Simulation summary

ZnNiLa2O6 (R-3, No. 148) by GGA-PBEsol → ΔHf -2.38 eV atom⁻¹
PbCdSeTe (P1), In substituting for Pb (next to 3 Se), 1 in 9 by HSE (remark: doubtful: it includes the strain energy of another functional's geometry) → substitutional energy 0.47 eV
211 MAX phase AlTi2C, Ti-site Au, 1 out of 16 by r²SCAN → substitutional energy 3.44 eV
Zr2Ni2P3 (P-1), Pt substituting for Ni (site 1 of 2), 1 in 8 by r²SCAN → lattice constant a 3.674 angstrom, b lattice parameter 7.017 angstrom, unit-cell edge length c 8.853 angstrom, average distance from the dopant site to its 4 nearest neighbors 2.346 angstrom, change in average atomic volume 1.614 %